Computed values

Crystal, Space group, System, Theory, Remark, Formation energy [eV atom⁻¹], lab value
chalcopyrite silver aluminum telluride, -, -, DFT-LDA, -, -0.30, -
Hf-Zr-Al-Sn compound Hf3Zr3AlSn, "R3, No. 146", 1/1 superlattice, PET-OMat-S (machine-learned potential), -, -0.24, -
HfSi2C3, "P6_3mc, No. 186", -, DFT (PBEsol), -, -0.08, -
Ga3AlP2SbAs, "Cm, No. 8", 1/1 superlattice, DFT (PBEsol), doubtful: it includes the strain energy of another functional's geometry, -0.29, -
CsAuTe (cesium gold telluride), "Pmma, No. 51", -, PET-OMat-S (machine-learned potential), doubtful: it relaxed to a cell whose proportions differ from the given one's by over 8%, -0.75, -
Hf3ZrSi2N2, "Pm, No. 6", -, DFT (PBEsol), -, -1.23, -
NiVPt, P4/mmm, 2 + 2 superlattice, DFT (PBEsol), -, 0.24, -
rutile vanadium dioxide, "P4_2/mnm, No. 136", -, r2SCAN meta-GGA, -, -2.67, formation enthalpy = -713 kJ/mol (tetragonal)
TaNbC2, P321, -, PET-MAD-S 1.6 (machine-learned potential), -, -0.30, -
Ni-Cu-Al compound NiCuAl2, "P4/mmm, No. 123", -, PW91, doubtful: it includes the strain energy of another functional's geometry, -0.44, -
Cd2SSe, P63mc, -, DFT (PBE), doubtful: it includes the strain energy of another functional's geometry, -0.62, -
Pb2GeSi, "P-4m2, No. 115", -, DFT (PBE), doubtful: it includes the strain energy of another functional's geometry, 0.36, -
BaAl2PbSi (barium aluminum lead silicide), "P3m1, No. 156", -, PBE+D3(BJ), doubtful: it includes the strain energy of another functional's geometry, -0.14, -
Hf2S2TeSe, P2/m, 2 + 2 superlattice, r2SCAN+rVV10, doubtful: it includes the strain energy of another functional's geometry, -1.55, -
ScInO3 (scandium indium oxide), "P3m1, No. 156", 1/1 superlattice, MACE-MPA-0 (machine-learned potential), -, -2.59, -
Pd-Pt-Au compound PdPtAu2, "P-6m2, No. 187", 3/3 superlattice, AM05, doubtful: it includes the strain energy of another functional's geometry, 0.04, -
CsLaHf2O6, Amm2, -, DFT (PBE), doubtful, -3.15, -
Sn3Si (tin silicide), "P-4m2, No. 115", -, DFT (PBE), doubtful: it includes the strain energy of another functional's geometry, 0.12, -
Pd-Ir compound PdIr, "P-6m2, No. 187", 1/1 superlattice, DFT (PBE), -, 0.18, -
Zr2CN, "P4/nmm, No. 129", -, r2SCAN meta-GGA, doubtful: it includes the strain energy of another functional's geometry, -1.57, -
Ag-Ni-Sn compound AgNi2Sn, "Pmm2, No. 25", -, DFT (PBEsol), -, -0.03, -
ZnPbHg2S2Te2, "P3m1, No. 156", 2/2 superlattice, r2SCAN meta-GGA, -, -0.30, -
Sn2S3Te, C2, -, AM05, doubtful: it includes the strain energy of another functional's geometry, -0.21, -
stannite copper manganese tin sulfide, "I-42m, No. 121", -, PET-OMat-S (machine-learned potential), -, -0.43, -
Ni4GeSi3, "Pm, No. 6", -, DFT (PBE), -, -0.45, -
MnCdAsI, "P3m1, No. 156", -, r2SCAN+rVV10, doubtful: it includes the strain energy of another functional's geometry, -0.36, -
InGaAlAs2Sb, "Pmn2_1, No. 31", 2/2 superlattice, DFT-LDA, doubtful: it includes the strain energy of another functional's geometry, -0.21, -
CoPdBiAs (cobalt palladium bismuth arsenide), "Pmm2, No. 25", -, DFT (PBEsol), -, -0.12, -
CsRbSnCl6 (cesium rubidium tin chloride), "F-43m, No. 216", 1/1 superlattice, DFT-LDA, doubtful: it includes the strain energy of another functional's geometry, -1.71, -
Y4AlGaN6 (yttrium aluminum gallium nitride), "P-3m1, No. 164", 1/1 superlattice, DFT (PBE), -, -1.21, -
Ta2VN3 (tantalum vanadium nitride), "P-6, No. 174", -, DFT (PBEsol), -, -1.29, -
GaInO3 (gallium indium oxide), "Cm, No. 8", -, DFT (PBE), doubtful: it includes the strain energy of another functional's geometry, -1.56, -